According to MS2, BaSrZr2O6 (Imm2) (remark: doubtful: the cell may not be fully relaxed) has a hole effective mass (harmonic mean over directions) of 1.290 mₑ.